First-principles data

Crystal	Symmetry	Theory	Formation energy per atom [eV per atom]
C₅H₃AgBrNO₃S	C2/c, monoclinic	r2SCAN+rVV10	-0.3